Calculations on (Na, In) co-doped layered hexagonal ZnO with 16.7% Na and 16.7% In on the cation sites, layers held flat (cell and ions relaxed to zero stress, single Zn32Na8In8O48 SQS cell) with r²SCAN+rVV10 yield an average Bader charge per Zn atom of 1.30 e, an average Bader charge per Na atom of 0.85 e, an average Bader charge per In atom of 1.87 e and an average Bader charge per O atom of -1.32 e.

With r²SCAN+rVV10, we obtain for wz-ZnO with Ga and compensating vacancies on 12.5% and 6.25% of the cation lattice sites, respectively (cell and ions relaxed to zero stress, single Zn39Ga6O48 SQS cell) an average Bader charge per Zn atom of 1.29 e, an average Bader charge per Ga atom of 1.92 e and an average Bader charge per O atom of -1.29 e.

With r²SCAN+rVV10, we obtain for Be-doped layered hexagonal ZnO (8.33% of cation sites, layers held flat) (epitaxially strained to the (0001) plane of the wurtzite phase at +2% biaxial strain, single Zn44Be4O48 SQS) an average Bader charge per Zn atom of 1.31 e, an average Bader charge per Be atom of 1.76 e and an average Bader charge per O atom of -1.34 e.